DFT results

RPBE on r²SCAN+rVV10 geometries gives single Sn atom on free-standing ML 1H-WS2 with one empty S column (remark: not checked against measurements) an activation energy for penetration of the sheet from the site where it lands of 4.94 eV.

HSE06 on r²SCAN geometries gives an O atom (bonded to 4 In; 2.73 Å from the defect) at interstitial H (charge -1; as a hydroxyl; nearest metals Zn at 2.0 Å, In at 2.4 Å, In at 2.7 Å, In at 2.7 Å and In at 3.0 Å) in amorphous indium zinc oxide with an atomic In:Zn ratio of 1:1 (remark: such values missed their lab check; a learned potential made the glass; metals trap two of the electrons, and in HSE06 such forms are almost never as stable as charge +1) a ¹⁷O quadrupole coupling constant (C_Q) of -2.41 MHz.

DFT (LDA) gives polar orthorhombic (Pca21) HfO2 with Ba on 3.12% of the cation sites and compensating vacancies on 1.56% of the O sites (clamped to the polar phase's (001) plane at +1% biaxial strain, in its own lowest orientation, one quasi-random Hf31BaO63 cell) (remark: not checked against measurements) a minimum pseudocubic lattice parameter of 4.956 Å, a length of the middle pseudocubic axis of 5.028 Å and a longest pseudocubic lattice constant of 5.254 Å.

rev-vdW-DF2//r²SCAN+rVV10 predicts that nickel (111) surface, bare before adsorption, with 9.6 × 10¹⁴ Cl atoms/cm² adsorbed (0.62 nm² cell) (remark: r2SCAN+rVV10 missed its lab check on level shifts) has a work function (WF) of 5.57 eV and a work function change upon surface modification of 0.23 eV.

RPBE on rescaled rev-vdW-DF2 geometries gives substitutional I at the Mo site 5.0 Å below the Si-terminated (112) surface of tetragonal MoSi2 (remark: the same calculation in rev-vdW-DF2 missed its lab check on pure metals; metastable, as a structure with a displaced host atom lies lower) a ΔE for host + HI(g) → host with I replacing one Mo + ½ H2(g) + Mo(s) of 8.10 eV.

DFT (r2SCAN) gives an O atom (bonded to 4 In; 2.06 Å from the defect) at interstitial H (charge -1; as a hydroxyl; nearest metals Ga at 2.4 Å, In at 2.6 Å, In at 2.7 Å, In at 2.8 Å and In at 3.2 Å) in amorphous 4:1:1 indium-gallium-zinc oxide (remark: such values missed their lab check; a learned potential made the glass; metals trap two of the electrons, and in HSE06 such forms are almost never as stable as charge +1; includes a lasting rearrangement of the glass) a ¹⁷O quadrupole coupling constant (C_Q) of -2.04 MHz and a ηQ of 0.18.

PBE0-D3(BJ) gives the gas-phase reaction BMe2(OiPr) → BHMe2 + Me2CO a size of the imaginary frequency along the reaction coordinate at the transition state of 268 cm^-1, a breaking C-H bond length in the transition state of 2.028 Å, a breaking B-O bond length in the transition state of 1.833 Å and a B···H separation in the TS structure for the nascent bond of 1.238 Å.

r²SCAN + T-matrix and Boltzmann transport gives nitrogen at an interstitial site in Si-I (charge +1, no free-carrier scattering) (remark: this method missed its lab check on dopants that give free carriers; rough, as an atom is too loosely held to be harmonic) a critical defect concentration for a 10% drop in κL at 300 K of 3.9e+18 per cm³ and a critical defect concentration for a 50% drop in κL at 300 K of 6.8e+19 per cm³.

DFT (r2SCAN) gives Al_Nb-V_Nb pair in NbAl3 (I4/mmm, no. 139) (D022 structure) (remark: this method missed its lab check on diffusion in compounds) an effective formation energy at 300 °C and exact stoichiometry of 4.61 eV.

DD-r²SCAN + one-dimensional multiphonon theory with HSE06 coupling predicts that yttrium at the silicon position in low quartz (SiO2) (net spin 1 μB at charge 0 and 0 μB at charge -1) (remark: it has rearranged away from the named sites; one vibration describes it poorly; from an extrapolated curve; other routes probably dominate; near or past the s-wave limit, so it only shows fast capture; such values missed their lab check badly, and real capture can be far faster) has a direct non-radiative multiphonon capture cross-section for holes at 300 K, defect initially in charge state -1 of 2e-19 cm².

r²SCAN with HSE06 band edges predicts that arsenic at the oxygen position in GaInZnO4 (R3m, no. 160) (on the 3a site with 1 Ga + 3 Zn neighbours at a mean 1.98 Å) (remark: this method missed its lab check on levels) has a 0–0 transition energy for hole capture starting from charge state -1 of 2.63 eV, a structural relaxation energy after a defect of charge -1 captures a hole of 0.64 eV, a mean phonon energy ħω for hole capture at q = -1 of 50 meV, a lower bound to the Huang-Rhys S factor for hole capture at a centre in charge state -1 of 12.8, a classical NMP hole-capture barrier (initial charge state -1) of 1.56 eV and a FWHM at 300 K of the luminescence from hole capture by a centre of charge -1 of 0.49 eV.

LAK on r²SCAN geometries gives a Ga atom (bonded to 4 O; 3.04 Å from the defect) at interstitial H (charge -1; as a hydroxyl; nearest metals Zn at 2.5 Å, In at 2.5 Å, Zn at 2.6 Å, Zn at 2.6 Å and In at 2.7 Å) in amorphous In-Ga-Zn oxide (In:Ga:Zn = 1:1:4) (remark: such values missed their lab check; a learned potential made the glass; it may ionize in a larger cell; metals trap two of the electrons, and in HSE06 such forms are almost never as stable as charge +1; includes a lasting rearrangement of the glass) a ⁷¹Ga quadrupolar coupling constant C_Q of 13.6 MHz.

rev-vdW-DF2 predicts that free-standing 2H-WSe2 monolayer with Ta at the W site (remark: depends on the cell's size; a carrier spreads over the cell; a lower bound, as the guest's own compounds aren't counted; not checked against measurements) has a ΔEf, neutral charge state, W-rich, Ta supplied by bcc Ta of -0.61 eV and a ΔEf, neutral charge state, Se-rich, Ta supplied by bcc Ta of -2.09 eV.

BEEF-vdW on rescaled rev-vdW-DF2 geometries gives a single substitutional C impurity in the surface plane of Rh(111) (C relaxes off the site) (remark: the same calculation in rev-vdW-DF2 missed its lab check on pure metals; metastable, as the impurity lies lower away from the site) a formation energy of substitutional C at the Rh site with respect to CH4(g) − 2 H2(g) and Rh(s) of 2.70 eV and a segregation energy relative to the equivalent site 4.3 Å below the surface (negative if this site is favored) of -0.93 eV.

r²SCAN with HSE06 band edges predicts that nickel at an interstitial site in anosovite-type Ta3N5 (remark: a lower state may be missing; a further charge may be stable; a charge may not be stable) has a max. stable charge state q of 4 e.

binary-encounter-Bethe (BEB) theory on Hartree-Fock orbitals with an ωB97M-V threshold gives gaseous IrCp(CO)(N2) (name: carbonyl(cyclopentadienyl)(dinitrogen)iridium) (remark: not checked against measurements; Hartree-Fock's electronic state may differ from DFT's) a total electron-impact ionization cross section at 8 eV of 0.204 Å², a total electron-impact ionization cross section at 10 eV of 0.760 Å², a total electron-impact ionization cross section at 12 eV of 1.82 Å², a total electron-impact ionization cross section at 15 eV of 3.70 Å², a total electron-impact ionization cross section at 20 eV of 7.51 Å² and a total electron-impact ionization cross section at 30 eV of 14.0 Å².